interstitial H near the a-ZrO2/a-Al2O3 interface, 0.3 Å from interface 2 in a-Al2O3, bonded to 1 O for q = +1 and to 2 Zr for q = -1 by HISS (remark: one site in one model; a metastable level in HSE06; the H stays a proton, with its electrons on the stack's own atoms; the same calculation in HSE06 missed its lab check) → (+1/0) charge transition level above the VBM of amorphous ZrO2 5.33 eV, (0/-1) charge transition level above the VBM of amorphous ZrO2 2.92 eV